{"compound": "K2La2PaS6", "space_group": "C2/m", "method": "r2SCAN+rVV10", "magnetisation [T]": 0.035}
{"compound": "ScHfFeCu", "space_group": "P4mm", "method": "r2SCAN", "magnetisation [T]": 0.12, "spin polarisation at Fermi level [%]": -9}
{"compound": "Ni2CrSe6", "space_group": "C2/m", "method": "r2SCAN+rVV10", "magnetisation [T]": 0.17, "spin polarisation at Fermi level [%]": 20}
{"compound": "Ce2NiF10·8H2O", "space_group": "P2_1/c", "method": "r2SCAN+U+rVV10", "magnetisation [T]": 0.071}
{"compound": "Y2Sc2Si2O", "space_group": "I4/mmm", "method": "r2SCAN", "magnetisation [T]": 0.14, "spin polarisation at Fermi level [%]": 26}
{"compound": "Fe2NiRh", "space_group": "I4/mmm", "method": "r2SCAN", "magnetisation [T]": 1.84, "spin polarisation at Fermi level [%]": -70}
{"compound": "MnPt9Sb2", "space_group": "P4/mmm", "method": "r2SCAN", "magnetisation [T]": 0.32, "spin polarisation at Fermi level [%]": -22}
{"compound": "Y2CuGe4O12", "space_group": "P-1", "method": "r2SCAN", "magnetisation [T]": 0.046}
{"compound": "K2CrI4", "space_group": "I4/mmm", "method": "r2SCAN+U+rVV10", "magnetisation [T]": 0.17, "spin polarisation at Fermi level [%]": 100}
{"compound": "Rb2TiVS4", "space_group": "Fddd", "method": "r2SCAN+rVV10", "magnetisation [T]": 0.15}
{"compound": "Li4Y5Tl4", "space_group": "I4/m", "method": "r2SCAN", "magnetisation [T]": 0.044, "spin polarisation at Fermi level [%]": 58}
{"compound": "Ce2(CN2)NCl", "space_group": "Cmmm", "method": "r2SCAN", "magnetisation [T]": 0.19}
{"compound": "RbTl2NpCl8", "space_group": "P2/m", "method": "r2SCAN+rVV10", "magnetisation [T]": 0.063, "spin polarisation at Fermi level [%]": 84}
{"compound": "Cs2PaI4Cl2", "space_group": "C2/m", "method": "r2SCAN+rVV10", "magnetisation [T]": 0.031}
{"compound": "MnPd6Au2", "space_group": "C2/m", "method": "r2SCAN", "magnetisation [T]": 0.46, "spin polarisation at Fermi level [%]": -30}
{"compound": "Ta4Mo3Cr", "space_group": "P4/mmm", "method": "r2SCAN", "magnetisation [T]": 0.064, "spin polarisation at Fermi level [%]": -21}
{"compound": "MnSiTe3", "space_group": "R-3", "method": "r2SCAN+rVV10", "magnetisation [T]": 0.33, "spin polarisation at Fermi level [%]": 100}
{"compound": "Hf4Mn3Cu", "space_group": "Pmmm", "method": "r2SCAN", "magnetisation [T]": 0.48, "spin polarisation at Fermi level [%]": -46}
{"compound": "FeCoIr2", "space_group": "I-4m2", "method": "r2SCAN", "magnetisation [T]": 1.07, "spin polarisation at Fermi level [%]": -24}
{"compound": "CaEuCl4", "space_group": "Cmmm", "method": "r2SCAN+rVV10", "magnetisation [T]": 0.45}
{"compound": "Cs5Ti2S6", "space_group": "C2/c", "method": "r2SCAN+rVV10", "magnetisation [T]": 0.024}
{"compound": "CrPt6Al", "space_group": "P4/mmm", "method": "r2SCAN", "magnetisation [T]": 0.30, "spin polarisation at Fermi level [%]": 41}
{"compound": "Ni2RhS4", "space_group": "Imma", "method": "r2SCAN", "magnetisation [T]": 0.029, "spin polarisation at Fermi level [%]": 4}
{"compound": "Ca2Ni9O13", "space_group": "C2/m", "method": "r2SCAN+U", "magnetisation [T]": 0.50, "spin polarisation at Fermi level [%]": 99}
{"compound": "Fe6NiIr", "space_group": "P4/mmm", "method": "r2SCAN", "magnetisation [T]": 2.24, "spin polarisation at Fermi level [%]": -31}
{"compound": "Fe4Ni5Pt3", "space_group": "P-1", "method": "r2SCAN", "magnetisation [T]": 1.33, "spin polarisation at Fermi level [%]": -65}
{"compound": "Y10NiAl3", "space_group": "P63/mmc", "method": "r2SCAN", "magnetisation [T]": 0.071, "spin polarisation at Fermi level [%]": 10}
{"compound": "Fr3NpF7", "space_group": "Cm", "method": "r2SCAN+U", "magnetisation [T]": 0.12}
{"compound": "Sc2Co2Ni15", "space_group": "R-3m", "method": "r2SCAN", "magnetisation [T]": 0.58, "spin polarisation at Fermi level [%]": -68}
{"compound": "CrHfVO6", "space_group": "P4_2nm", "method": "r2SCAN+U", "magnetisation [T]": 0.36}
{"compound": "NaNpMo2O8", "space_group": "I-4", "method": "r2SCAN+U", "magnetisation [T]": 0.29}
{"compound": "Ti6SiTe2", "space_group": "P-62m", "method": "r2SCAN", "magnetisation [T]": 0.18, "spin polarisation at Fermi level [%]": 48}